crystal  symmetry  case  functional  computed minimum vertical band gap [eV]
monoclinic Br2 Nb1 O1  C2/m  -  LDA  0.615
triclinic C22H18Cl2N2Pd  P-1  at p = 6 GPa  HSE06+D3(BJ)  3.534